First-principles data

At the GFN1-xTB (tight binding) level, TaNb2MoS8 (Pmm2) (at 0.5 GPa) (remark: doubtful: this method may have relaxed the cell to another structure than the given one) shows a mean density of states in a window of roughly ±0.4 eV centred on E_F of 0.684 states/eV per atom.
At the DFT-r2SCAN level, Ru3Pd3Al5Sn (Cmm2, orthorhombic) (+1% equibiaxial strain in (001)) shows a mean density of states in a window of roughly ±0.4 eV centred on E_F of 0.221 states/eV per atom, a total energy per atom referenced to zero strain of 2.948 meV/atom and an average in-plane stress (tensile positive) of 3.326 GPa.
According to DFT (LDA), Cd2InSn (P2_1/m, monoclinic) has a mean density of states in a window of roughly ±0.4 eV centred on E_F of 0.410 states/eV per atom.
At the r²SCAN+rVV10 level, Mg2OsGa3 (R-3m, rhombohedral) shows a mean density of states in a window of roughly ±0.4 eV centred on E_F of 0.366 states/eV per atom.
At the DFT-r2SCAN level, Ge2Si3C2 (R3m, rhombohedral) (under 1.5 GPa pressure) shows a mean density of states in a window of roughly ±0.4 eV centred on E_F of 0.128 states/eV per atom.
According to r²SCAN+SOC, TaTiSi4 (P2/c, monoclinic) (+1.5% equibiaxial strain in (100)) has a mean density of states in a window of roughly ±0.4 eV centred on E_F of 0.284 states/eV per atom.
According to DFT-r2SCAN, Pt3O4 (Pm-3n, cubic) (-1.5% strain applied along the [001] axis) (remark: doubtful) has a mean density of states in a window of roughly ±0.4 eV centred on E_F of 0.615 states/eV per atom.
At the GAM level, PbPr2Sc2O7 (I4/mmm) shows a mean density of states in a window of roughly ±0.4 eV centred on E_F of 0.997 states/eV per atom, a spin polarization around the Fermi energy of 100 % and a maximum atom-resolved spin moment of 1.987 μB.
According to DFT (LDA), Ca2V3O8 (C2/m) (+1.5% biaxial strain in the (001) plane, other dimensions held) has a mean density of states in a window of roughly ±0.4 eV centred on E_F of 0.422 states/eV per atom, a spin polarization around the Fermi energy of 96.26 % and a maximum atom-resolved spin moment of 1.104 μB.
At the r²SCAN+rVV10 level, FeCo3Pd4Ni6 (Pm) shows a mean density of states in a window of roughly ±0.4 eV centred on E_F of 0.952 states/eV per atom, a spin polarization around the Fermi energy of -68.97 % and a maximum atom-resolved spin moment of 3.180 μB.
According to DFT-HSE06, Hf2MoSiC4 (P3m1, trigonal) (P3m1 ordering, 40% unlike pairs) has a mean density of states in a window of roughly ±0.4 eV centred on E_F of 0.198 states/eV per atom.
According to BLYP, YbFe2Ge2 (I4/mmm, tetragonal) (ferromagnetic (001) planes stacked antiferromagnetically) (remark: doubtful) has a mean density of states in a window of roughly ±0.4 eV centred on E_F of 0.798 states/eV per atom.
At the DFT-PBEsol level, ReNiSn (F-43m, cubic) shows a mean density of states in a window of roughly ±0.4 eV centred on E_F of 1.132 states/eV per atom, a spin polarization around the Fermi energy of -28.61 % and a maximum atom-resolved spin moment of 1.609 μB.
At the SCAN level, CoNiAgAl3 (P4mm, tetragonal) shows a mean density of states in a window of roughly ±0.4 eV centred on E_F of 0.301 states/eV per atom, a spin polarization around the Fermi energy of 8.44 % and a maximum atom-resolved spin moment of 0.787 μB.
At the DFT-r2SCAN level, TaRuCu3Pt (Cc) shows a mean density of states in a window of roughly ±0.4 eV centred on E_F of 0.690 states/eV per atom and a configurational energy (R3m ordering taken as zero) of -10.86 meV/atom.
At the SG4 level, ordered La3In0.75Al0.25 (P4/mmm, tetragonal) shows a mean density of states in a window of roughly ±0.4 eV centred on E_F of 1.261 states/eV per atom.
At the DFT-HSE06 level, YHf3N4 (P6_3/mmc, hexagonal) shows a mean density of states in a window of roughly ±0.4 eV centred on E_F of 0.245 states/eV per atom, an arithmetic mean of the Voigt and Reuss shear moduli of 168.8 GPa, a modulus of elasticity (Hill average) of 412.2 GPa, a second-order elastic constant C11 of 465.8 GPa, a second-order elastic constant C12 of 131.8 GPa and a second-order elastic constant C13 of 140.0 GPa.
According to DFT-HSE06, La2YNi9 (R-3m) has a mean density of states in a window of roughly ±0.4 eV centred on E_F of 0.501 states/eV per atom.
According to DFT-r2SCAN, Zr3TaGa2C2 (P-3m1) has a mean density of states in a window of roughly ±0.4 eV centred on E_F of 0.317 states/eV per atom.
At the DFT-HSE06 level, Mg4TeSeS10 (P-1, triclinic) shows a mean density of states in a window of roughly ±0.4 eV centred on E_F of 0.147 states/eV per atom.
At the PBEsol+SOC level, Sc2Pd9Ga (P4/mmm, tetragonal) shows a mean density of states in a window of roughly ±0.4 eV centred on E_F of 0.677 states/eV per atom.
According to DFT-PBEsol, Pb3Sc2Cr2As2O5 (I4/mmm, tetragonal) (remark: doubtful) has a mean density of states in a window of roughly ±0.4 eV centred on E_F of 0.290 states/eV per atom and a maximum atom-resolved spin moment of 2.516 μB.
At the DFT-r2SCAN level, Ba3NbFe2S9 (P-3m1, trigonal) shows a mean density of states in a window of roughly ±0.4 eV centred on E_F of 0.434 states/eV per atom, a spin polarization around the Fermi energy of -25.13 % and a maximum atom-resolved spin moment of 3.507 μB.
According to SOGGA, PdNi5 (C2/m, monoclinic) (spin-polarized, FM) has a mean density of states in a window of roughly ±0.4 eV centred on E_F of 1.514 states/eV per atom, a spin polarization around the Fermi energy of -64.70 % and a maximum atom-resolved spin moment of 0.675 μB.